Calculated properties

compound	symmetry	case	theory	result	lab value
In2SeS	P-3m1	sheet, 1 layer	DFT-LDA	CBM effective mass 0.20 m_e	-
orthorhombic Pt	Cmcm, #63	-	DFT (PBEsol)	N(E) within ~0.4 eV of E_F 1.567 states/eV per atom; direction-averaged Drude plasma frequency 8.322 eV; direction-averaged ρλ 3.885 10⁻¹⁶ Ω m²	Pt (fcc, Fm-3m): plasma energy 5.15 eV (optical)